r2SCAN+rVV10 run on a-SiO2 with a surface OH coverage of 4.1 per nm², reaction O-H* + Ru(PhEt)(Et-chd) → O-Ru(PhEt)(Et-chd·H)* (Ru(PhEt)(Et-chd) = (1-ethyl-1,4-cyclohexadiene)(ethylbenzene)ruthenium) at a full inhibitor layer of bis(dimethylamino)dimethylsilane (bound by SiMe2(NMe2)2 + H* → SiC4H12N* + C2H7N; 2.1 per nm²), 1.45 nm² cell (remark: not checked against measurements; a structure isn't fully relaxed; from a constrained structure, not a true saddle; includes a rearrangement of the surface; one patch of a glass that a learned potential made; the slab has a lower form) finished: transition-state energy relative to the separated reactants = 3.01 eV, E_a from the adsorbed state = 3.87 eV, shift of the transition-state energy by the inhibitor, inhibited less uninhibited surface, each at its best site = 3.81 eV
LAK on r2SCAN geometries run on amorphous InGaZnO4, O atom (bonded to 2 Ga and 2 Zn; to 2 Ga and 1 Zn without the defect; 3.40 Å from the defect) at interstitial H (charge +1; as a hydroxyl; nearest metals Zn at 2.5 Å, In at 2.6 Å, Ga at 3.0 Å, In at 3.0 Å and In at 3.2 Å) (remark: such values missed their lab check; a learned potential made the glass; includes a lasting rearrangement of the glass; the sign means little, as η is near 1) finished: C_Q (e²qQ/h) of ¹⁷O = -2.32 MHz